Ti-V compound TiV2, thin (10-10)-oriented layer, about 13 Å thick, with Ta for the outermost V / HSE06 / DOS within ~0.2 eV of E_F: 1.081 states/eV per atom
In (P63/m), (10-10) facet, 10.1 Å film / HSE06 / DOS within ~0.2 eV of E_F: 0.301 states/eV per atom
Ta2Ni2GeSi (Pmc21), (010) facet, 21.2 Å film / PBEsol / DOS within ~0.2 eV of E_F: 0.703 states/eV per atom
Cr-Ir compound CrIr (P4/mmm), (101) facet, 4.3 Å film / vdW-DF / DOS within ~0.2 eV of E_F: 0.991 states/eV per atom
Ag-Cu compound Ag8Cu (R-3), (0001) facet, 20.8 Å film / r²SCAN / DOS within ~0.2 eV of E_F: 0.268 states/eV per atom
Y2Pd2In (P4/mbm), (100) surface, 7.7 Å film / r2SCAN+SOC (remark: doubtful) / DOS within ~0.2 eV of E_F: 0.610 states/eV per atom
SrPdSi3 (strontium palladium silicide) (I4mm), (100) facet, 10.7 Å film / HSEsol (remark: doubtful) / DOS within ~0.2 eV of E_F: 0.296 states/eV per atom
Ga3PSb2 (P3m1) / r²SCAN / DOS within ~0.2 eV of E_F: 0.034 states/eV per atom
Mg-Y-Bi compound Mg3Y4Bi (R-3m), (11-20) facet, 5.3 Å film / PBEsol / DOS within ~0.2 eV of E_F: 1.360 states/eV per atom
Ba-Ag-Zn compound BaAgZn2 (R-3m), (11-20) facet, 6.7 Å film / optB88-vdW / DOS within ~0.2 eV of E_F: 0.665 states/eV per atom
Mg-Rh-Cu-In compound Mg3RhCu2In3, thin (10-10)-oriented layer, about 13 Å thick (on the ordered crystal's own axes) / vdW-DF3-opt2 / DOS within ~0.2 eV of E_F: 0.386 states/eV per atom
Ta-Al compound Ta6Al7 (R-3m), (10-11) facet, 13.1 Å film / HISS / DOS within ~0.2 eV of E_F: 0.467 states/eV per atom